Simulation summary

With DFT-LDA, we obtain for a V$_\text{La}^{×}$ center in AlZnYLa [F$\bar{4}$3m, #216] (32-atom cell, from the pure elements) an E$_{f}$ of 1.87 eV.
With SG4, we obtain for a V$_\text{Al}^{×}$ center in Al$_{3}$CuMg$_{3}$Ge$_{2}$ [P31m, #157] (27-atom cell, from the pure elements) (remark: doubtful: it includes the strain energy of another functional's geometry) an E$_{f}$ of 1.00 eV.
With rev-vdW-DF2, we obtain for an Y$_\text{Pd}^{×}$ center in Al$_{4}$AuPdY$_{2}$ [Amm2, #38] (32-atom cell, from the pure elements) (remark: doubtful: it includes the strain energy of another functional's geometry) an E$_{f}$ of 4.05 eV.
Calculations on a neutral C vacancy in Zr3NbC2N2 [P-6m2] (32-atom cell, from the pure elements) with r2SCAN+D3(BJ) yield an E$_{f}$ of 1.06 eV.
Calculations on a Nb$_\text{Pt}^{×}$ center (next to 3 Nb and 9 Pt) in Pt$_{7}$Nb [C2/m, #12] (32-atom cell, Pt-rich) with OFR2 (remark: doubtful: it includes the strain energy of another functional's geometry) yield an E$_{f}$ of 2.23 eV.
With HSE, we obtain for an As$_\text{Mg}^{×}$ center (12-fold site) in Pd$_{4}$MgAs$_{2}$ [P1, #1] (28-atom cell, from the pure elements) (remark: doubtful: it includes the strain energy of another functional's geometry) an E$_{f}$ of 1.42 eV.
With GGA-PBEsol, we obtain for a V$_\text{N}^{×}$ center (site 6 of 6) in NbTiZr$_{4}$N$_{6}$ [P3m1, #156] (48-atom cell, from the pure elements) an E$_{f}$ of 3.37 eV.
Calculations on a V$_\text{Al}^{×}$ center (site 2 of 5) in AlTi [P3m1, #156] (40-atom cell, Al-rich) with r²SCAN yield an E$_{f}$ of 1.08 eV.
With GGA-PBEsol, we obtain for a V$_\text{Al}^{×}$ center (next to 3 As and 1 P) in Al$_{3}$In$_{2}$PAs$_{4}$ [R3m, #160] (40-atom cell, from the pure elements) an E$_{f}$ of 3.78 eV.
Calculations on an Al$_\text{i}^{×}$ center in AlGa$_{5}$InSb$_{7}$ [Cm, #8] (42-atom cell, from the pure elements) with PET-OMat-S (machine-learned potential) yield an E$_{f}$ of 1.10 eV.
With GGA-PBEsol, we obtain for a neutral H interstitial in TiAu [P4/mmm] (32-atom cell, Au-rich) an E$_{f}$ of -0.31 eV.
With r²SCAN, we obtain for a Cl$_\text{i}^{×}$ center in TcKCl$_{3}$ [Cc, #9] (40-atom cell, from the pure elements) an E$_{f}$ of -0.56 eV.
With r2SCAN+rVV10, we obtain for a Co$_\text{Pd}^{×}$ center in PdCo$_{3}$Ti$_{4}$ [R$\bar{3}$m, #166] (32-atom cell, from the pure elements) an E$_{f}$ of -0.16 eV.
With DFT-LDA, we obtain for a neutral missing tellurium atom (V_{Te}) (site 5 of 6) in ordered CdS₀.₁₂₅Se₀.₁₂₅Te₀.₇₅ [Cm, monoclinic] (vs. pure elements, 32 atoms/cell) (remark: doubtful: it includes the strain energy of another functional's geometry) an E$_{f}$ of 3.05 eV.
Calculations on a Mg$_\text{i}^{×}$ center in Cd$_{5}$MgTe$_{6}$ [P2, #3] (24-atom cell, from the pure elements) with HSE (remark: doubtful: it includes the strain energy of another functional's geometry) yield an E$_{f}$ of 2.33 eV.
With GGA-PBEsol, we obtain for a V$_\text{Zn}^{×}$ center (site 3 of 3) in Zn$_{5}$NbZr$_{4}$ [P4/mmm, #123] (40-atom cell, from the pure elements) an E$_{f}$ of 1.82 eV.
Calculations on a V$_\text{P}^{×}$ center (4-fold site) in CuNi$_{4}$Y$_{2}$P$_{3}$ [P$\bar{4}$m2, #115] (40-atom cell, from the pure elements) with HSE (remark: doubtful: it includes the strain energy of another functional's geometry) yield an E$_{f}$ of 3.80 eV.
Calculations on a V$_\text{Au}^{×}$ center in AuRh$_{3}$Y$_{4}$ [P4/mmm, #123] (32-atom cell, from the pure elements) with GGA-PBEsol yield an E$_{f}$ of 1.89 eV.
Calculations on a V$_\text{Pt}^{×}$ center (site 1 of 5) in GaPt$_{12}$Y$_{3}$ [P4/mmm, #123] (32-atom cell, from the pure elements) with GGA-PBEsol yield an E$_{f}$ of 1.93 eV.
Calculations on a Co$_\text{Si}^{×}$ center (site 1 of 3) in ZrHf$_{2}$Co$_{6}$Si$_{6}$ [C2/m, #12] (30-atom cell, from the pure elements) with r2SCAN+rVV10 yield an E$_{f}$ of 2.35 eV.
Calculations on a V$_\text{Ge}^{×}$ center (3-fold site) in Au$_{2}$Sr$_{2}$Ge$_{3}$ [P2$_{1}$/m, #11] (28-atom cell, from the pure elements) with r²SCAN yield an E$_{f}$ of 0.89 eV.
Calculations on a neutral Ta vacancy (next to 1 Ti and 7 W) in TiTa6W5 [Immm] (24-atom cell, from the pure elements) with r²SCAN yield an E$_{f}$ of 4.81 eV.
Calculations on a neutral Cu interstitial in Y3RuO6 [R-3] (40-atom cell, from the pure elements) with HSE (remark: doubtful: it includes the strain energy of another functional's geometry) yield an E$_{f}$ of 2.73 eV.
Calculations on a P$_\text{N}^{×}$ center (site 2 of 4) in Al$_{5}$GaN$_{4}$P$_{2}$ [P3m1, #156] (36-atom cell, from the pure elements) with r2SCAN+D3(BJ)-ATM (remark: doubtful: it includes the strain energy of another functional's geometry) yield an E$_{f}$ of 1.87 eV.
With r2SCAN+SOC, we obtain for a neutral Ge-on-Rh antisite in BaCaRh2Ge2 [P4mm] (24-atom cell, from the pure elements) (remark: doubtful: it includes the strain energy of another functional's geometry) an E$_{f}$ of 2.25 eV.
Calculations on a V$_\text{Yb}^{×}$ center in AuNi$_{4}$Yb [F$\bar{4}$3m, #216] (24-atom cell, from the pure elements) with HSE (remark: doubtful: it includes the strain energy of another functional's geometry) yield an E$_{f}$ of 1.50 eV.
With PET-MAD-S 1.6 (machine-learned potential), we obtain for a C$_\text{i}^{×}$ center in Zn$_{8}$Ag$_{4}$La [C2/m, #12] (26-atom cell, from the pure elements) an E$_{f}$ of 1.60 eV.
Calculations on a V$_\text{Zr}^{×}$ center in In$_{5}$IrZr [P4/mmm, #123] (28-atom cell, from the pure elements) with r2SCAN+SOC yield an E$_{f}$ of 0.37 eV.
With MACE-MPA-0 (machine-learned potential), we obtain for a V$_\text{Al}^{×}$ center (site 1 of 4) in Al$_{2}$InScN$_{4}$ [P3m1, #156] (48-atom cell, from the pure elements) (remark: doubtful: the cell, or its vacuum, may be too small for this result) an E$_{f}$ of 5.77 eV.
With HSE, we obtain for a Nb$_\text{Ti}^{×}$ center in NbTiSi$_{2}$As$_{2}$ [P4mm, #99] (24-atom cell, from the pure elements) (remark: doubtful: it includes the strain energy of another functional's geometry) an E$_{f}$ of -0.09 eV.
Calculations on a Ga$_\text{Al}^{×}$ center in AlGa$_{5}$Sc$_{2}$ [Pbam, #55] (32-atom cell, from the pure elements) with r2SCAN+SOC (remark: doubtful: it includes the strain energy of another functional's geometry) yield an E$_{f}$ of 0.00 eV.
Calculations on a V$_\text{S}^{×}$ center (site 2 of 3) in Pt$_{2}$S$_{3}$ [R$\bar{3}$m, #166] (30-atom cell, S-rich) with rVV10 yield an E$_{f}$ of 1.97 eV.